Computed values

## tetragonal Y4MgPt4Sn (space group P4/mbm)
DFT-r2SCAN results
mean atomic volume: 22.0 Å³/atom

## cubic Ni3CoO4 (space group Pm-3m)
DFT-r2SCAN results
maximum local magnetic moment: 2.50 Bohr magnetons
μ_0M_s: 0.00 T
FM stabilisation energy against the most favourable competing order: -257 meV per magnetic atom

## β-HgO2
r2SCAN+rVV10 results
magnetic moment per atom: 0.00 μB per atom

## tetragonal RbMgRu4SiAs3 (space group I4/mmm)
PBEsol, at 300 K with vibrations results
atomic volume at room temperature with phonon contributions (PBEsol): 19.40 Å³/atom